Simulation summary

Task: estimate the HSEsol result for Nb3AlN2 (P63/mmc) (remark: without LO-TO splitting).
Answer: highest Γ-point phonon frequency 565 cm⁻¹

Task: estimate the SOGGA11 result for rock-salt yttrium monosulfide (remark: without LO-TO splitting).
Answer: highest Γ-point phonon frequency 291 cm⁻¹